First-principles data

According to DFT-r2SCAN, alpha-Ta (spin-unpolarized) has a shear modulus of 66.4 GPa and a Young's modulus of 180 GPa. Measurements on Ta (Im-3m) find a Young's modulus of 188 GPa (polycrystal, powder metallurgy, read from smoothed curve). Measurements on Ta (bcc, Im-3m) find a shear modulus of 69.2 GPa.